Crystal	Symmetry	System	Functional	Remark	Result
breaking of the Y-O bond in a cluster model of Y<sub>2</sub>O<sub>3</sub>, YCl<sub>2</sub>(H<sub>2</sub>O)-OY(OH)<sub>2</sub>(H<sub>2</sub>O), on reaction with HCl in the aqueous phase	-	3 extra explicit H2O, [preassociated etchant] = 1 M, via initial coordination of the entering group to the metal	ωB97M-V/C-PCM//B3LYP-D4	this method missed its lab check; the metal has fewer neighbors than in many solids, so may react far more easily than its film; the metal may hold too few waters; ωB97M-V's barriers on metals are below measured ones; forms with a further bridge, which can be much lower, were left out	Gibbs free energy barrier at 25 °C (largest rise from the reactants or any preceding minimum) 47.2 kJ mol⁻¹; base-10 logarithm of the per-bond Eyring rate in s⁻¹ at 25 °C and a pre-associated etchant concentration of 1 mol L⁻¹ 4.5
oxygen vacancy near the a-La<sub>2</sub>O<sub>3</sub>/a-SiO<sub>2</sub> interface	-	1.2 Å into the amorphous SiO2 from interface 1, total charge 0, reaction: Si-Si + H2 → Si-H + H-Si	RPBE + transition-state theory with a kT/h prefactor	one path at one site in one model; may include a change elsewhere in the stack; not checked against measurements	log10 of the forward rate constant (s⁻¹) from the ZPE-corrected barrier at 125 °C -15.7; log10 of the forward rate constant (s⁻¹) from the ZPE-corrected barrier at 400 °C -3.8; log10(k<sub>rev</sub>/s⁻¹) with zero-point energy correction at 125 °C -13.6; log10(k<sub>rev</sub>/s⁻¹) with zero-point energy correction at 400 °C -2.5
rock-salt MgO	-	defect pair of a fluorine substitutional on oxygen and a fluorine substitutional on oxygen, charge +1, spin 1/2, about D2h symmetry, nucleus: O with 6 Mg at 2.09 to 2.14 Å, 2.09 Å from the atom with the most spin, mean of 4 alike	hybrid DFT (HSE06)	this charge is never the stable one; the sign means little, as η is near 1	eQV_zz/h at the ¹⁷O nucleus -0.27 MHz; η<sub>Q</sub> 0.90
near-surface S diffusion into the Sc-terminated ScSi(010) slab	-	lattice constants c < a < b, 1.7 S atoms/nm², from the most stable on-surface site down to the most stable site within 2.15 Å of the surface	RPBE on rescaled rev-vdW-DF2 geometries	not checked against measurements; run without spin, though it may be magnetic; a whole plane shifted sideways, so it may depend on the slab's size; a lower route may have been missed; the saddle leads to a state with a displaced host atom	overall energy barrier without zero-point correction 3.88 eV
Ga-Zn-O in the amorphous phase (Ga:Zn at. ratio 5:1)	-	O atom (bonded to 3 Ga; 2.43 Å from the defect) at an O vacancy holding one H (charge +1; as H on metal; the missing O was bonded to 3 Ga; nearest metals Ga at 1.8 Å, Ga at 1.8 Å, Ga at 2.0 Å, Zn at 2.9 Å and Ga at 3.0 Å)	DFT (r2SCAN)	not checked against measurements; a learned potential made the glass; without the cell's charged background, about 0.2 eV higher per unit of positive charge; with the core hole its sign may differ	O 1s binding energy shift in the initial-state approximation, relative to the O mean in the pristine film -0.32 eV; initial-state ΔBE(O 1s) vs. the same atom without the defect 0.17 eV
reaction CpH* → (Cp)* + H* on Ni-terminated δ-Ni2Si(100) (axes b < a < c) precovered with 15.3 Si per nm²	-	periodic surface cell of 1.05 square nanometres	RPBE//rev-vdW-DF2	-	activation energy (E<sub>a</sub>) relative to the adsorbed reactant state 1.13 eV; transition-state level on the energy profile, with the gas-phase reactant as zero 0.79 eV; transition-state destabilization relative to the clean surface, both energies referenced to the gas (positive = less stable) 0.60 eV
Si-Ge bond breaking by H2O in the water-solvated SiH<sub>2</sub>(GeH<sub>3</sub>)-GeH<sub>3</sub> cluster model of SiGe	-	direct reaction in pure water with 2 more waters included explicitly, no intermediate adduct	ωB97M-V/SMD//B3LYP-D4	this method missed its lab check; the change with temperature is unreliable; rough, as its top isn't a saddle; ωB97M-V's barriers for Ge and SiGe are far above those from measured etch rates	Gibbs free energy barrier at 80 °C (largest rise from the reactants or any preceding minimum) 135.0 kJ mol⁻¹; log10 k (Eyring, per bond, k in s⁻¹, 80 °C, pure water) -7.1; Gibbs free energy barrier at 160 °C (largest rise from the reactants or any preceding minimum) 147.4 kJ mol⁻¹; log10 k (Eyring, per bond, k in s⁻¹, 160 °C, pure water) -4.8
β-ZrF4(100) with one added ZrF4 unit	-	ligand transfer F* + AlCl(CH3)2 → Cl* + AlF(CH3)2, which hands Cl to the added Zr atom (originally bonded to 6 F), 1.54 nm² cell	r²SCAN+rVV10	this method missed its lab check on barriers; a higher saddle may lie on the way; a lower path may exist; the saddle may be that of another motion	intrinsic activation energy (relative to the adsorbed reactant) 0.42 eV; transition-state energy relative to the separated reactants -1.22 eV; E<sub>TS</sub> − E<sub>products</sub>(ads) 0.67 eV; overall energy barrier, desorption included (largest energy rise from any state to any later state) 2.04 eV
amorphous In-Ga-Zn oxide (In:Ga:Zn = 1:3:2)	-	O atom (bonded to 2 Ga and 1 Zn; 3.65 Å from the defect) at an O vacancy (charge +2; the missing O was bonded to 2 In and 1 Ga; nearest metals In at 2.2 Å, Ga at 2.8 Å, In at 3.0 Å, Zn at 3.2 Å and Ga at 3.3 Å)	DFT (r2SCAN)	such values missed their lab check; a learned potential made the glass	¹⁷O C_Q 5.48 MHz; asymmetry parameter η of the electric field gradient tensor 0.60
•C≡Si3 defect near the interface of SiO<sub>2</sub> on polar-face 4H-SiC in model 4	-	0.9 Å from the SiO<sub>2</sub>/4H-SiC(000-1) C-face interface (interface 2), on the 4H-SiC side	hybrid DFT (HSE06)	one site in one model; one charge is only metastable; this method failed its lab check	position of the +1/0 charge transition level relative to the valence-band maximum of 4H-SiC -0.22 eV
In-Ga-O in the amorphous phase (In:Ga at. ratio 1:5)	-	Ga atom (bonded to 4 O; 3.82 Å from the defect) at an O vacancy (charge 0; the missing O was bonded to 3 Ga; nearest metals Ga at 1.5 Å, Ga at 1.5 Å, Ga at 3.4 Å, Ga at 3.7 Å and Ga at 3.7 Å)	HSE06 on r²SCAN geometries	such values missed their lab check; a learned potential made the glass; includes a lasting rearrangement of the glass	⁷¹Ga NMR quadrupolar coupling parameter C_Q 23.7 MHz
In-Ga-Zn oxide (amorphous, 1:2:1 metal atomic ratio)	-	O atom (bonded to 1 In and 2 Ga; 3.21 Å from the defect) at interstitial H (charge +1; as a hydroxyl; nearest metals Ga at 2.3 Å, Ga at 2.6 Å, In at 2.7 Å, Ga at 2.8 Å and In at 3.0 Å)	HSE06 on r²SCAN geometries	such values missed their lab check; a learned potential made the glass	¹⁷O C_Q 4.22 MHz
the aqueous cleavage of the Ge-Ge bond of GeH2(GeH3)-GeH3 (a cluster model of germanium) by water	-	1 further explicit water, in pure water, direct path with no adduct	LC-ωPBE-D3(BJ)/SMD//B3LYP-D4	this method missed its lab check; the change with temperature is unreliable; a lower path may exist; ωB97M-V's barriers for Ge and SiGe are far above those from measured etch rates	log10 k (Eyring, per bond, k in s⁻¹, 80 °C, pure water) -19.1; log10 k (Eyring, per bond, k in s⁻¹, 160 °C, pure water) -14.3
Au	No. 225	lanthanum on a lattice site	PBEsol on r²SCAN geometries	not checked against measurements	solution energy of La relative to bulk La -1.74 eV
homogeneous gas-phase protolytic reaction between In(OH)Cl<sub>2</sub> and H<sub>2</sub>O producing In(OH)<sub>2</sub>Cl and HCl	-	-	collision-limit rate theory on CCSD(T)//ωB97X-D3(BJ)	the same calculation in ωB97M-V missed its lab check on rates; no saddle was found, and the real rate may be far lower	log10 rate constant (upper bound, cm3 molecule-1 s-1, 100 °C, high-P limit) -20.7; log10 rate constant (upper bound, cm3 molecule-1 s-1, 200 °C, high-P limit) -18.3; log10 rate constant (upper bound, cm3 molecule-1 s-1, 300 °C, high-P limit) -16.8; log10 rate constant (upper bound, cm3 molecule-1 s-1, 400 °C, high-P limit) -15.7
2H-AlN	-	defect pair of a sulfur substitutional on nitrogen and a hafnium substitutional on aluminum, lowest-energy configuration for each charge state	hybrid DFT (HSE06)	the pair may not be bound; not checked against measurements	ΔE^f (q = +2, E<sub>F</sub> = E<sub>v</sub>, hydrostatic, ΔV/V<sub>0</sub> = -1.5%) 411 meV; ΔE^f (q = +2, E<sub>F</sub> = E<sub>v</sub>, hydrostatic, ΔV/V<sub>0</sub> = +1.5%) -398 meV; formation energy at -2% (001) biaxial strain relative to the unstrained crystal, charge state +2, Fermi level at the valence band maximum 731 meV; formation energy at +2% (001) biaxial strain relative to the unstrained crystal, charge state +2, Fermi level at the valence band maximum -658 meV; formation energy at -1% strain under [100] uniaxial stress relative to the unstrained crystal, charge state +2, energetically most favourable orientation, Fermi level at the valence band maximum 113 meV; formation energy at +1% strain under [100] uniaxial stress relative to the unstrained crystal, charge state +2, energetically most favourable orientation, Fermi level at the valence band maximum -120 meV
α-cristobalite SiO<sub>2</sub>(101) surface with 4.9 single silanol groups per nm²	-	Mg atom (in C7H9MgO3; bonded to C, and to 3 O of the surface) of the adsorbed product of the step O-Mg(EtCp)* + O3 → O-Mg(EtCpO3)* (earlier: Mg(EtCp)2 binds at O-H and loses EtCp as EtCpH), adsorption density 0.61 nm⁻²	r²SCAN+rVV10	the product may have lower forms	Mg–C bond length 2.20 Å; shortest Mg(adsorbate)–O(surface) bond length 1.92 Å; longest Mg–O(surf) bond length 2.19 Å; z coordinate relative to the highest non-hydrogen atom of the slab without adsorbate 0.4 Å
Nb segregant at the Ti-terminated Cu(111)/TiN(111) coincidence interface	-	energetically preferred site, 0.66 nm² of interface per solute atom, 4:3 surface cells matched at 30°, mismatch strain of -2.4% and -2.4% taken up by TiN	DFT (r2SCAN)	an idealized interface, with no sites tried inside the TiN	distance from the Nb solute to the nearest Ti atom 2.52 Å; distance from the Nb solute to the nearest Cu atom 2.54 Å; net Bader charge of the Nb solute 0.63 e; Hirshfeld magnetic moment of the niobium solute 0.00 Bohr magnetons; Voronoi cell volume of the Nb solute 13.5 Å³
HfSiO4	I41/amd	Mn on Hf's site, charge -2, spin 5/2, about D2d symmetry, nucleus: O with 1 Si at 1.60 Å, 1 Hf at 2.03 Å and 1 Mn at 2.42 Å, 2.42 Å from the atom with the most spin, mean of 4 alike	r²SCAN on HSE06 geometries	-	eQV_zz/h at the ¹⁷O nucleus -3.29 MHz; atomic spin population (Voronoi partitioning) 0.030 electrons
ordered Hf<sub>0.5</sub>Zr<sub>0.5</sub>O<sub>2</sub>	No. 7	strontium substitutional on hafnium, spin magnetic moments of 1 and 0 μB in charge states -1 and -2, respectively	hybrid DFT (HSE06)	one charge is never the lowest (negative U); the host also self-traps holes; such energies were too low in their lab check	Franck-Condon photoionization energy for hole release from charge -1 2.68 eV
reaction Al(dmap)Cl* → Al(dmap)* + Cl* on Al-terminated Ni2Al3(10-11)	-	dmap: 1-dimethylamino-2-propoxide	r²SCAN+rVV10//rev-vdW-DF2	the same calculation in rev-vdW-DF2 missed its lab check; an earlier saddle may be higher	activation energy (E<sub>a</sub>) relative to the adsorbed reactant state 0.38 eV
CaAu<sub>2</sub>	No. 74	-	hybrid DFT (HSE06)	not checked against measurements	specific Sharvin conductance, (001) plane 0.498 ×10¹⁵ S/m²; specific Sharvin conductance, (100) plane 0.546 ×10¹⁵ S/m²; specific Sharvin conductance, (010) plane 0.393 ×10¹⁵ S/m²; specific Sharvin conductance, (110) plane 0.537 ×10¹⁵ S/m²; specific Sharvin conductance, (101) plane 0.541 ×10¹⁵ S/m²; specific Sharvin conductance, (011) plane 0.447 ×10¹⁵ S/m²
Al substituting for Cu at the Σ5 (310)[001] symmetric tilt grain boundary in θ-CuAl2	-	1.1 solute atoms per nm²	LAK + Landauer transport	the same calculation in r2SCAN missed its lab check on pure metals' clean boundaries; may include another fault beside the boundary; the solute hardly binds there; the solute's site lies off the boundary plane; may not be converged	increase in resistance-area product over the clean boundary 0.043 fΩ m²; areal resistance 0.567 fΩ m²; electron reflection coefficient R (mean) 34.0 %; conductance per area from the Landauer formula 0.6003 ×10¹⁵ S/m²
distorted cubic TaN(100) without adsorbates	-	Si atom (in SiH2; bonded to 2 H, and to N of the surface) of reacted SiH3Cl (split into SiH2 (on N and Ta), H (on Ta) and Cl (on Ta)), adsorption density 0.65 nm⁻²	RPBE ΔSCF on r²SCAN+rVV10 geometries	its lab check passed, but had no case like this; the thin slab distorts; the surface is metastable, as it has a lower form; the slab is probably too thin, so it may be 0.4 eV off; other products may be lower	Si 2p3/2 binding energy (referenced to the Fermi level, calibrated to one measured line) 100.53 eV
amorphous Ga-Zn oxide (Ga:Zn = 1:1)	-	O atom (bonded to 1 Ga and 2 Zn; 3.76 Å from the defect) at an O vacancy (charge 0; the missing O was bonded to 1 Ga and 3 Zn; nearest metals Zn at 1.4 Å, Zn at 1.8 Å, Zn at 2.1 Å, Ga at 2.2 Å and Ga at 3.5 Å)	HSE06 on r²SCAN geometries	such values missed their lab check; a learned potential made the glass	¹⁷O C_Q 5.25 MHz
F-43m GaSb host with tellurium incorporated at 1.56% of the antimony lattice positions (2.7×10²⁰ cm⁻³)	-	neutral dopant repeated periodically, cell clamped at the dopant-free r2SCAN+rVV10 lattice, SO coupling ignored	TASK on r²SCAN geometries	not checked against measurements	doped-to-undoped band velocity ratio at the Fermi surface, corrected for supercell band folding 0.97; unfolded-band spectral weight at k<sub>F</sub> 98 %; relative Te weight in the band's Fermi-surface states 2.7 %; projection of the pristine host band onto the atom the dopant replaces, at the Fermi surface 0.8 %
3C-SiC	F-43m	Au on Si's site, 3C polytype, charge -2, spin 1/2, about Cs symmetry, nucleus: Si with 4 C at 1.84 to 1.91 Å, 1.84 Å from the atom with the most spin, mean of 2 alike	PBEsol on HSE06 geometries	-	atomic spin population (Voronoi partitioning) 0.014 electrons
(111)-oriented bixbyite Y<sub>2</sub>O<sub>3</sub> with a bare surface	-	O atom (bonded to Mo) of intact adsorbed MoO2Cl2, adsorption density 0.52 nm⁻²	HSE06 ΔSCF on r²SCAN+rVV10 geometries	not checked against measurements; partly dissociated, with a bond stretched by over 18%; at best metastable, as a reacted form is lower; less sure, as electrons probably drifted into a level that the hole pulls down	O 1s XPS chemical shift referenced to the O atom bonded to Mo in the free MoO<sub>2</sub>Cl<sub>2</sub> molecule -2.16 eV
clean GaN(10-10)	-	surface Ga atom (bonded to 4 N, and to Al of the adsorbate; 1.1 Å below the adsorbate-free surface's top heavy atom) beside reacted AlEt3 (split into C2H5Al (on Ga and N) and 2 × C2H5 (on Ga)), adsorption density 1.01 nm⁻²	r²SCAN ΔSCF on r²SCAN+rVV10 geometries	its lab check passed, but had no case like this; other products may be lower	XPS chemical shift of Ga 2p3/2 from the substrate component 0.21 eV; Ga 2p3/2 BE shift from the substrate line (initial-state part only) 0.25 eV; Ga 2p3/2 XPS shift due to final-state effects, measured from the substrate's own peak -0.04 eV
amorphous In-Ga-Zn oxide (In:Ga:Zn = 3:1:2)	-	O atom (bonded to 1 In and 2 Ga; 2.78 Å from the defect) at interstitial H (charge +1; as a hydroxyl; nearest metals Zn at 2.4 Å, Zn at 2.5 Å, Zn at 2.7 Å, Zn at 2.8 Å and Ga at 3.1 Å)	DFT (r2SCAN)	such values missed their lab check; a learned potential made the glass; the sign means little, as η is near 1	¹⁷O C_Q 4.63 MHz; asymmetry parameter η of the electric field gradient tensor 0.91
β-Si3N4(0001) with 6.0 NH2 and 6.0 NH per nm²	-	band of the antisymmetric N-H stretch of weakly hydrogen-bonded NH2 bonded to Hf and Si (2 modes per cell) at the reacting site after the step N-HfCl3* + N2H4 → N-HfCl2(NHNH2)* + HCl (earlier: HfCl4 binds at N-H and loses Cl as HCl), 1.5 nm² cell	r²SCAN+rVV10	not checked against measurements; the product may have lower forms	IR band intensity per simulation cell (electric field along the surface normal) 13 km/mol
S diffusion in fcc Rh along the Σ3 (111) symmetric tilt grain boundary with tilt axis [1-10]	-	-	RPBE	the same calculation in r2SCAN missed its lab check	E<sub>segr</sub> vs the solute in its ground-state site in bulk Rh (<0 = bound) -0.08 eV